{"compound": "bcc Fe", "space_group": "Im-3m", "system": "(110) surface, 8.0 Å film", "method": "DFT-PBE", "remark": "doubtful", "density of states within about 0.2 eV of the Fermi level [states/eV per atom]": 1.145}
{"compound": "ordered Si0.5Ge0.25Sn0.25", "space_group": "P3m1", "system": "Mg_Sn center, with 25% magnesium", "method": "DFT (LDA)", "density of states within about 0.4 eV of the Fermi level [states/eV per atom]": 0.188}